Computed values

We ran DFT (r2SCAN) on NbWMo2 (P4/mmm) and found that its D(E_F) with spin-orbit interaction is 0.46 per eV per atom. When PuAg3Cl2F6 (P-1, #2) is calculated with DFT (r2SCAN), the D(E_F) with spin-orbit interaction is 0.34 per eV per atom. We ran DFT (r2SCAN) on Ga6AuLa (P4/mmm, #123) and found that its D(E_F) with spin-orbit interaction is 0.22 per eV per atom. We ran DFT (r2SCAN) on SnAg9Ca2 (R-3m, #166) and found that its D(E_F) with spin-orbit interaction is 0.31 per eV per atom. We ran r2SCAN+rVV10 on ordered Ba0.5Sr0.5AgBi (P-3m1, #164) and found that its D(E_F) with spin-orbit interaction is 0.011 per eV per atom. We ran r2SCAN+rVV10 on Ge2SbTe4 (C2/m, #12) and found that its D(E_F) with spin-orbit interaction is 0.37 per eV per atom. We ran DFT (r2SCAN) on AgSb3S6 (P21/m, #11) and found that its D(E_F) with spin-orbit interaction is 0.42 per eV per atom. When Pt4PmNa (F-43m, #216) is calculated with DFT (r2SCAN), the D(E_F) with spin-orbit interaction is 0.69 per eV per atom. We ran DFT (r2SCAN) on InPtNiMg (F-43m, #216) and found that its D(E_F) with spin-orbit interaction is 0.50 per eV per atom. When Bi2Pd9Nb (P4/mmm, #123) is calculated with DFT (r2SCAN), the D(E_F) with spin-orbit interaction is 0.50 per eV per atom. When Pd2LaGeSb (P4/nmm, #129) is calculated with DFT (r2SCAN), the D(E_F) with spin-orbit interaction is 0.38 per eV per atom. We ran r2SCAN+rVV10 on Sn3Te2S2 (C2/m) and found that its D(E_F) with spin-orbit interaction is 0.40 per eV per atom.